First-principles data

Task: estimate the Meep, on r2SCAN result for tetragonal Al₅CoFe₄ (space group P4/mmm, tetragonal).
Answer: extinction ratio of the wire grid at 193 nm 24.8 dB and wire-grid transmission for the passed polarisation at 193 nm 31 %

Q: What does DFT-HSE06 give for orthorhombic Cd₃I₂ (space group Fddd, orthorhombic)?
A: The theoretical minimum direct band gap is 1.63 eV.

Q: What does r2SCANh give for hexagonal MoZnN₂ (space group P6₃mc, hexagonal)?
A: The static relative permittivity is 18.8.

Q: What does DFT-HSE06 give for tetragonal SnPb₂SrTe₄ (space group P4/mmm, tetragonal)?
A: The theoretical minimum direct band gap is 1.20 eV.

Q: What does DFT-r2SCAN give for the (100) surface of SrPd4Si2 (space group P42/mnm)?
A: The surface energy is 1.09 J m⁻².

Q: What does DFT-r2SCAN give for orthorhombic Rh₃Ru₂FeTi₂B₂ (space group Pbam, orthorhombic)?
A: The K0 is 249 GPa.

Task: estimate the an optimally tuned hybrid (PBE-based) result for Hg2GeSiP4 (space group I-4).
Answer: tuned amount of Fock exchange in the short range 19.3 % and mean-square spread of the Wannier orbital chosen for optimal tuning 3.44 Å²

Task: estimate the Boltzmann equation in r2SCAN+U result for monoclinic PtCu₂Y₂Sr₂BaO₁₀ (space group Cm, monoclinic) (remark: without scattering by spins).
Answer: r2SCAN+U Boltzmann-transport phonon thermal conductivity anisotropy factor (highest/lowest direction) at T = 300 K 1.50, lowest directional κL at 300 K (r2SCAN+U, phonon BTE) 1.72 W m⁻¹ K⁻¹, Tr(κph)/3 at 300 K from the phonon Boltzmann equation at the r2SCAN+U level 2.26 W m⁻¹ K⁻¹ and average lattice thermal conductivity at 300 K for a grain size of 50 nm (r2SCAN+U) 1.7 W m⁻¹ K⁻¹

Task: estimate the DFT-r2SCAN result for tetragonal CdBeGe₂Sb₄ (114) (space group I4̄, tetragonal).
Answer: surface energy 0.56 J m⁻²

Q: What does r2SCAN+U give for double perovskite MnMgLa₂O₆ (temperature: 300, grain: 50)?
A: The Γ_4ph/Γ_total of heat-carrying phonons at 300 K (r2SCAN+U, BTE) is 7.9 %, the phonon mean free path at 50% cumulative lattice thermal conductivity at 300 K (BTE, r2SCAN+U) is 21.8 nm and the r2SCAN+U lattice thermal conductivity at 300 K for a grain size of 50 nm, normalized to the bulk value is 67.3 %.

Task: estimate the DFT-r2SCAN result for tetragonal Ga₃Mn₂ (space group P4/m, tetragonal).
Answer: rigidity modulus 58 GPa and Young's modulus 144 GPa

Task: estimate the r2SCAN+rVV10 result for hexagonal Pb₂Pd₃Sb (101̄0) (space group P6₃/mmc, hexagonal).
Answer: electron work function 4.30 eV

Task: estimate the r2SCAN+rVV10 result for orthorhombic Cs₂TeO₄ (001) (space group Pnma, orthorhombic).
Answer: ionization potential 5.82 eV

Task: estimate the DFT-r2SCAN result for monoclinic Al₂SrO₄ (space group P2₁, monoclinic).
Answer: static relative permittivity 8.8

Task: estimate the DFT-HSE06 result for InNbO4 (space group P2/c).
Answer: HSE06 Fermi surface complexity factor for electrons 2.3, HSE06 conduction-band effective mass in the light-mass direction 1.03 m₀, HSE06 electron effective mass along the heaviest direction 1.73 m₀, HSE06 minimum direct CB1–CB2 splitting near the CBM 0.10 eV, assured n-type complexity factor calculated with the HSE06 hybrid functional 2.1 and assured electron density-of-states effective mass (HSE06) 2.04 m₀

Task: estimate the DFT-HSE06 result for ilmenite-type MnZnO₃.
Answer: theoretical minimum direct band gap 3.42 eV